Calculated properties

formula  method  remark  result
WS2/ZrS2 vdW heterojunction  r2SCAN+rVV10 with HSE06 band edges  this method failed a lab check: barrier for holes  valence band offset (ZrS2 relative to WS2) -1.12 eV
CaI2/MgAl2S4 vdW heterojunction  r2SCAN+rVV10 with HSE06 band edges  this method failed a lab check: barrier for holes  valence band offset (MgAl2S4 relative to CaI2) 1.14 eV
HfS2/PdS2 vdW heterojunction  r2SCAN+rVV10 with HSE06 band edges  this method failed a lab check: barrier for holes  valence band offset (PdS2 relative to HfS2) 0.636 eV
MoSTe/Bi2Te2S vdW heterojunction  r2SCAN+rVV10 with HSE06 band edges  unreliable, as it has next to no gap; this method failed a lab check: barrier for holes  valence band offset (Bi2Te2S relative to MoSTe) -0.665 eV
HfSSe/PtS2 vdW heterojunction  r2SCAN+rVV10 with HSE06 band edges  this method failed a lab check: barrier for holes  valence band offset (PtS2 relative to HfSSe) -0.690 eV
InOCl on phosphorene  r2SCAN+rVV10 with HSE06 band edges  this method failed a lab check: barrier for holes  valence band offset (phosphorene relative to InOCl) 3.31 eV
GeI2/MoSi2N4 vdW heterojunction  r2SCAN+rVV10 with HSE06 band edges  this method failed a lab check: barrier for holes  valence band offset (MoSi2N4 relative to GeI2) 0.259 eV
CdBr2 on phosphorene  r2SCAN+rVV10 with HSE06 band edges  this method failed a lab check: barrier for holes  valence band offset (phosphorene relative to CdBr2) 2.52 eV
MoSi2N4/MoSSe vdW heterojunction  r2SCAN+rVV10 with HSE06 band edges  this method failed a lab check: barrier for holes  valence band offset (MoSSe relative to MoSi2N4) 0.439 eV
MoS2/PtSe2 vdW heterojunction  r2SCAN+rVV10 with HSE06 band edges  this method failed a lab check: barrier for holes  valence band offset (PtSe2 relative to MoS2) 0.364 eV
SrFI/BiClTe vdW heterojunction  r2SCAN+rVV10 with HSE06 band edges  this method failed a lab check: barrier for holes  valence band offset (BiClTe relative to SrFI) 1.27 eV
Ca(OH)2/GaSe vdW heterojunction  r2SCAN+rVV10 with HSE06 band edges  this method failed a lab check: barrier for holes  valence band offset (GaSe relative to Ca(OH)2) -0.210 eV
WSi2N4/GaGeTe vdW heterojunction  r2SCAN+rVV10 with HSE06 band edges  this method failed a lab check: barrier for holes  valence band offset (GaGeTe relative to WSi2N4) 0.404 eV
HfS2/ZrSe2 vdW heterojunction  r2SCAN+rVV10 with HSE06 band edges  this method failed a lab check: barrier for holes  valence band offset (ZrSe2 relative to HfS2) 0.873 eV
MoSeS/Bi2Te3 vdW heterojunction  r2SCAN+rVV10 with HSE06 band edges  this method failed a lab check: barrier for holes  valence band offset (Bi2Te3 relative to MoSeS) 0.611 eV
YOBr/In2Se3-down vdW heterojunction  r2SCAN+rVV10 with HSE06 band edges  this method failed a lab check: barrier for holes  valence band offset (In2Se3-down relative to YOBr) 2.55 eV